First-principles data

Calculations on NaScTi2O6 (space group P312, trigonal) with PBE0 yield a magnetic moment of 0.00 Bohr magnetons per atom. Calculations on BaMg2Cd4 (space group Pnma, orthorhombic) with DFT-r2SCAN yield a magnetic moment of 0.00 Bohr magnetons per atom.